The (As(N) + Be(Ga)) complex in α-gallium(III) nitride (charge 0, spin 1/2, about Cs symmetry, nucleus: Ga with 4 N at 1.94 to 1.95 Å, 4.77 Å from the atom with the most spin, mean of 2 alike) was studied in r²SCAN on HSE06 geometries (remark: the isotropic part lacks core polarization; in a test radical the isotropic part was over 25% off the all-electron value), where its isotropic ⁶⁹Ga hyperfine coupling a equals 27.5 MHz and its axial ⁶⁹Ga hyperfine coupling b (A∥ = a + 2b) equals 5.47 MHz.